First-principles data

Task: estimate the HSE result for C_i in zinc-blende SiGe (an ordered alloy, charge -1, spin 1/2, about Cs symmetry, nucleus: C with 2 Si at 1.78 Å and 1 Ge at 1.88 Å, part of the defect, 1.88 Å from the atom with the most spin) (remark: rough, as it's sensitive to the k-mesh).
Answer: carbon-13 contact hyperfine coupling 2.72 MHz and anisotropic ¹³C HFC A_aniso (A∥ = A_iso + 2A_aniso) 2.44 MHz

Task: estimate the DD-PBE0 on HSE06 geometries result for the P_Si-V_C complex in 4H-silicon carbide (4H polytype, charge +2, spin 1/2, on the quasi-cubic site of C and the quasi-cubic site of Si, about C3v symmetry, nucleus: C with 4 Si at 1.87 to 1.89 Å, 4.34 Å from the atom with the most spin, mean of 6 alike).
Answer: carbon-13 contact hyperfine coupling 2.69 MHz, anisotropic ¹³C HFC A_aniso (A∥ = A_iso + 2A_aniso) 0.70 MHz and Voronoi spin population of the atom 0.006 electrons